DFT results

## BN in F-43m, interstitial O
DD-RSH-CAM results
remark: a lower state may be missing; this method missed its lab check
(+/0) CTL above the VBM: 1.92 eV
donor ionization energy (+/0): 4.62 eV
(0/2-) CTL above the VBM: 6.17 eV
(0/2-) CTL below the CBM: 0.37 eV

## YAG (Y3Al5O12) in Ia-3d, Ta on Al's site, on the 16a site with 6 O neighbours at a mean 1.92 Å
HSE06 hybrid DFT results
remark: spin-orbit coupling matters here, and is left out; less sure for a partly filled d or f shell; a charge may not be stable; the carriers may be the host's own; the host's gap may be too narrow
(-/2-) CTL above the VBM: 6.27 eV
(-/2-) CTL below the CBM: 0.03 eV

## β-Si3N4 in P63/m, no. 176, Sb(N) center, on N bonded to 3 Si at 1.74 Å on average, magnetization 0 μB per cell at charge -2 and 1 μB per cell at charge -3
HSE06 hybrid DFT results
remark: it has rearranged away from the named sites; one charge is never the lowest (negative U)
(2-/3-) CTL above the VBM: 5.23 eV
(2-/3-) CTL below the CBM: 0.54 eV

## low quartz (SiO2), H(i)-O(i) associate, lowest-energy configuration for each charge state
r2SCAN meta-GGA results
remark: not checked against measurements
(+/0) CTL above the VBM: 1.23 eV
pressure derivative of the (+1/0) level position above the valence-band maximum: 45 meV/GPa
∂(E_CBM − ε(+1/0))/∂P: 48 meV/GPa

## Al7BN8 in Cm, no. 8, Zn(i) center, ordered alloy
DD-RSH-CAM results
remark: a lower state may be missing; the guest may have taken a host atom's site; this method missed its lab check
(2+/+) CTL above the VBM: 3.44 eV
(2+/+) CTL below the CBM: 2.47 eV
(+/0) CTL above the VBM: 4.14 eV
donor ionization energy (+/0): 1.78 eV

## Pb on S's site in free-standing monolayer 2H-MoS2
rev-vdW-DF2 results
remark: such values missed their lab check
(2+/+) CTL above the VBM: -0.61 eV
(2+/+) CTL below the CBM: 2.33 eV
position of the +2/+1 defect transition level relative to E_vac: -6.77 eV
(+/0) CTL above the VBM: 0.31 eV
donor ionization energy (+/0): 1.41 eV
position of the +1/0 defect transition level relative to E_vac: -5.85 eV

## Pb2ZrTiO6 in R3m, no. 160, Ta(i) center
G₀W₀@r²SCAN + r²SCAN relaxation energies results
remark: a lower state may be missing; the guest may have taken a host atom's site; spin-orbit coupling matters here, and is left out; less sure for a partly filled d or f shell; the host's gap is unsure; not converged with the cell's size; not checked against measurements
(4+/3+) CTL above the VBM: 3.09 eV

## InP, Pd(In) center
G₀W₀@r²SCAN + r²SCAN+rVV10 relaxation energies results
remark: less sure for a partly filled d or f shell; not converged with the cell's size; not checked against measurements
(+/0) CTL above the VBM: 0.34 eV

## α-Al2O3, Ar(i) center
r²SCAN with HSE06 band edges results
remark: the carriers may be the host's own; a lower state may be missing; a charge may not be stable; the host's gap may be too narrow; the carriers probably lie mostly on the host's atoms
(0/2-) CTL above the VBM: 7.96 eV
(0/2-) CTL below the CBM: 0.15 eV

## monoclinic HfO2 in P21/c, interstitial W
G₀W₀@r²SCAN + r²SCAN relaxation energies results
remark: a lower state may be missing; spin-orbit coupling matters here, and is left out; less sure for a partly filled d or f shell; an unsure finite-size correction; a charge may not be stable; the host's gap may be too narrow; not converged with the cell's size; not checked against measurements
(5+/4+) CTL above the VBM: 2.06 eV
(4+/3+) CTL above the VBM: 2.24 eV

## cubic Y2O3, Al(Y)-H(i) associate, lowest-energy configuration for each charge state
HSE06 hybrid DFT results
remark: the pair may not be bound; not checked against measurements
(+/-) CTL above the VBM: 3.81 eV
pressure derivative of the (+1/-1) level position above the valence-band maximum: -13 meV/GPa
∂(E_CBM − ε(+1/-1))/∂P: 42 meV/GPa

## α-GeTe in R3m, no. 160, Sb(Te) center
DD-RSH-CAM + a hydrogenic model with r²SCAN's band mass results
remark: spin-orbit coupling matters here, and is left out; this method missed its lab check
acceptor ionization energy (0/-): 0.00 eV
(0/-) CTL below the CBM: 0.55 eV